Calculations on hexagonal Ag<sub>3</sub>Cu<sub>2</sub>In [P-6m2] (+1.5% biaxial strain in the (0001) plane) with PET-OMat-S (machine-learned potential) yield an energy relative to the unstrained cell of 2.770 meV/atom and a mean in-plane stress, positive in tension of 1.506 GPa.
With MS2, we obtain for a sheet of ZrPtS2Se2 a hole mass (harmonic mean over directions) of 0.630 m_e.
With PBE+D3(BJ), we obtain for MgLu2S4 [Fd-3m] (+2.4% biaxial strain in the (001) plane) a calculated smallest direct gap of 1.696 eV.
Calculations on orthorhombic GeSi<sub>2</sub>O<sub>6</sub> [C222] (+1.2% biaxial strain in the (100) plane) with r2SCAN meta-GGA (remark: doubtful) yield a hole mass (harmonic mean over directions) of 2.742 m_e.
With r2SCAN meta-GGA, we obtain for orthorhombic ordered Ta<sub>0.5</sub>Nb<sub>0.5</sub>N [Pmm2] a density of states within about 0.2 eV of the Fermi level of 0.039 states/eV per atom.
With r2SCAN meta-GGA, we obtain for γ-titanium monohydride [P4<sub>2</sub>/mmc] (-2.4% biaxial strain in the (001) plane) (remark: without LO-TO splitting) a top optical phonon of 1471 cm⁻¹.
With DFT (PBE), we obtain for rhombohedral CaAl<sub>2</sub>HfO<sub>6</sub> [R32] a volume of 10.1 Å³ per atom.
With HSE06 hybrid DFT, we obtain for orthorhombic HfSnO<sub>4</sub> [Cmmm] (+1% biaxial strain in the (001) plane) a calculated band gap of 3.76 eV.